Q: What does PET-OMat-S (machine-learned potential) give for YScAl2N4 [Cmmm] (remark: doubtful: the cell and its end members may not have kept one structure)?
A: The YSc3N4–YAl3N4 mixing energy (Cmmm endmembers as reference) is 158.1 meV per atom.